Calculated properties

Within DFT-HSE06, Ca(BF4)2 [P4/nnc] is found to have a computed E_gap of 10.52 eV.
the zircon-type zirconium silicate (110)/tetragonal yttrium phosphate (110) interface, fit 2 was studied in r2SCAN+rVV10, where its interfacial work of separation equals 2.69 J/m^2, its shortest interatomic distance across the interface equals 2.23 angstrom and its interfacial dipole shift equals 0.315 eV.